Simulation summary

Calculations on the isolated-molecule (gas-phase) reaction Al(CH3CH(CH3)O)(CH3)2 + CH3SH → Al(CH3S)(CH3)2 + CH3CH(CH3)OH with ωB97X-D3(BJ) yield a new Al–S bond length in the first product of 2.18 angstrom, an Al–S Mayer bond order in the first product (new bond) of 1.20, a Hirshfeld atomic charge of aluminum in product 1 of 0.52 e, an interatomic distance R(H-O) of the newly created bond in the second product of 0.96 angstrom and a MBO(H–O) for the new bond in the second product of 0.98.